Computed values

According to hybrid DFT (HSE06), GeSiN2O (Cm) (+1.5% biaxial strain in the (001) plane, other dimensions held) has a calculated band gap of 5.17 eV.
According to hybrid DFT (HSE06), BaKAuF6 (C2) has a calculated band gap of 3.63 eV.
At the DD-r2SCANH level, NbInO4 (P21212, orthorhombic) shows a calculated band gap of 4.27 eV.
According to hybrid DFT (HSE06), K2Mg3SiP4 (C222) has a calculated band gap of 1.99 eV.
According to HSE12, AlCuPt2 (P4/mmm, tetragonal) has a calculated band gap of 0.00 eV.
At the r2SCAN-L level, NiRuW2 (Pmm2, orthorhombic) (+2% uniaxial strain along [001]) shows a calculated band gap of 0.00 eV.
At the HSE12 level, 1T-SnSe2 (P-3m1) (+1.5% uniaxial strain along [1-100]) shows a calculated band gap of 1.46 eV. Experimentally, SnSe2 (P-3m1) has a band gap of 1.0 eV (n-type).
At the HSEsol level, SnP3 (Pmm2, orthorhombic) shows a calculated band gap of 0.00 eV.
According to PBE0, Sn2VTiO8 (Immm, orthorhombic) has a calculated band gap of 3.84 eV.
At the vdW-DF2 level, Ag2CdSnSTe3 (Cm) (-3% uniaxial strain along [010]) shows a calculated band gap of 0.00 eV.
At the hybrid DFT (HSE06) level, Sn3Ge8Si (P3m1, trigonal) (+6.75% shear strain between [11-20] and [0001]) shows a calculated band gap of 0.00 eV.
According to PBEsol+DMFT, Al5ZrTi2 (I4/mmm, tetragonal) has a calculated band gap of 0.00 eV.